Simulation summary

ScMo5 (C2/m), at 6 GPa by AM05 => DOS near EF (about ±0.2 eV) 0.673 states/eV per atom
Ge8SiC (Imm2), -2.4% equibiaxial strain in (001) by r²SCAN => lattice constant a 3.747 Å, lattice constant b 3.750 Å, c 27.74 Å, crystal density 5.292 g cm⁻³, average nearest-neighbour interatomic distance 2.307 Å, minimum first-shell coordination distance d_min of C 2.154 Å